DFT results

When CaPbTi2O6 (Pmm2, #25) is calculated with SevenNet-l3i5 (machine-learned potential), the B0 is 66 GPa.
We ran r²SCAN on YGa3 (Pm-3m, #221) and found that its B0 is 75 GPa.
When Zn2HfPbO6 (R3, #146) is calculated with SevenNet-0 (machine-learned potential), the B0 is 141 GPa.
When C2Ge5Si5 (Pm, #6) is calculated with GFN1-xTB (tight binding) (remark: doubtful: it relaxed to a cell whose proportions differ from the given one's by over 8%), the B0 is 84 GPa.
We ran SevenNet-l3i5 (machine-learned potential) on Cr2MoN3 (P-62c, #190) and found that its B0 is 347 GPa.
When TiSi3C4 (R3m, #160) is calculated with PBEsol, the B0 is 205 GPa.
When GaVO4 (Cmmm, #65) is calculated with MACE-MPA-0 (machine-learned potential), the B0 is 174 GPa.
When Pd3Au2NiSn2 (Pmm2, #25) is calculated with SevenNet-0 (machine-learned potential), the B0 is 136 GPa.